DFT-r2SCAN gives a substrate-free layer, 0.69 nm thick, parallel to the (100) plane of tetragonal niobium arsenide in I4<sub>1</sub>md (4 atomic layers, with 2.4 F atoms/nm² adsorbed in an ordered layer on the top face) an adsorption height of F relative to the highest film atom of 1.00 Å and a smallest F adatom–Nb nearest-neighbour separation of 2.29 Å.
DFT-r2SCAN predicts that a substrate-free layer, 0.67 nm thick, parallel to the (100) plane of tetragonal niobium phosphide in I4<sub>1</sub>md (4 atomic layers, with 2.6 F atoms/nm² adsorbed in an ordered layer on the top face) has an adsorption height of F relative to the highest film atom of 1.08 Å and a smallest F adatom–Nb nearest-neighbour separation of 2.27 Å.